formula, case, functional, remark, result
reaction Pt(CH3)3Cp(g) + 2 CH3CH2OH(g) → Pt(s) + CpH(g) + 2 CH3CHO(g) + 3 CH4(g), -, ωB97M-V with measured sublimation enthalpies, this method missed its lab check, reaction enthalpy at 298 K -2.26 eV
reaction RuCp2* → Ru(Cp)* + (Cp)* on Ru(0001) precovered with 7.5 CO per nm², surface cell area 1.59 nm², rev-vdW-DF2, this method missed its lab check on clean surfaces' barriers; DFT didn't follow the whole path, activation barrier from the adsorbed reactant 1.19 eV
reaction TiCpCl3* → Ti(cyclo[CCHCHCHCH])Cl3* + H* on Al-terminated Al3Ti(110) precovered with 7.1 CH3 per nm², surface cell area 1.4 nm², harmonic transition-state theory on rev-vdW-DF2, "this method missed its lab check on clean surfaces' barriers; the layer has a lower arrangement that the search missed; the search may have missed a lower arrangement of the layer; the layer is metastable; may be too fast, as any rise to the separated fragments isn't counted", "log10 of the reaction probability per collision from the gas (300 °C, if the layer doesn't block it) -18.0"
clean Si(100)-p(2×2) with buckled dimers, "band of the Si-O stretch of O bonded to Mo and Si (one mode per cell) at the reacting site after the step MoO2Cl2 → MoO2Cl* + Cl*, cell area 1.2 nm²", PBEsol, the product may have lower forms, mean length of the stretching bonds 1.689 Å